{"compound": "hexagonal lithium niobite (LiNbO2)", "space_group": "P63/mmc, no. 194", "system": "nonmagnetic calculation", "method": "r²SCAN", "modulus of rigidity [GPa]": 111, "Young's modulus [GPa]": 273}
{"compound": "rhombohedral S5Sc3Tm2", "space_group": "R-3m, no. 166", "method": "PBE", "modulus of rigidity [GPa]": 48, "Young's modulus [GPa]": 125}
{"compound": "triclinic AlCsO6Ti2", "space_group": "P-1, no. 2", "method": "r2SCAN+rVV10", "modulus of rigidity [GPa]": 36, "Young's modulus [GPa]": 95}
{"compound": "cubic AgBe4Li", "space_group": "F-43m, no. 216", "method": "r²SCAN", "modulus of rigidity [GPa]": 112.4, "Young's modulus [GPa]": 247}
{"compound": "TiVRh6", "space_group": "Fm-3m", "method": "r²SCAN", "modulus of rigidity [GPa]": 157.6, "Young's modulus [GPa]": 395}
{"compound": "cubic RuV2W", "space_group": "Fm-3m, no. 225", "method": "r²SCAN", "modulus of rigidity [GPa]": 128, "Young's modulus [GPa]": 331}
{"compound": "cubic Be5Os", "space_group": "F-43m, no. 216", "method": "r²SCAN", "modulus of rigidity [GPa]": 85, "Young's modulus [GPa]": 220}
{"compound": "ScZrSiP", "space_group": "Cmcm", "method": "r²SCAN", "modulus of rigidity [GPa]": 69, "Young's modulus [GPa]": 173}
{"compound": "triclinic LiO6RbSb2", "space_group": "P-1, no. 2", "method": "r2SCAN+rVV10", "modulus of rigidity [GPa]": 43, "Young's modulus [GPa]": 110}
{"compound": "monoclinic BiNaO2", "space_group": "C2/c, no. 15", "method": "r²SCAN", "modulus of rigidity [GPa]": 24.7, "Young's modulus [GPa]": 63}
{"compound": "rhombohedral GeLi3Zn", "space_group": "R3m, no. 160", "method": "r²SCAN", "modulus of rigidity [GPa]": 37.4, "Young's modulus [GPa]": 87}
{"compound": "monoclinic Br4Tl2Zn", "space_group": "P21/m, no. 11", "method": "r2SCAN+rVV10", "modulus of rigidity [GPa]": 5, "Young's modulus [GPa]": 15}